Computed values

CaYSeS (space group R3m), (11-20) facet, 7.9 Å film | DFT-LDA | N(E) within ~0.2 eV of EF: 0.594 states/eV per atom
MoRu₄Al₃ (space group I4/mmm) | r2SCAN+SOC | N(E) within ~0.2 eV of EF: 0.353 states/eV per atom